Simulation summary

Crystal & Case & Theory & Magnetic moment [μB/atom] \\
\hline
VSSe & sheet & r2SCAN meta-GGA & 0.33 \\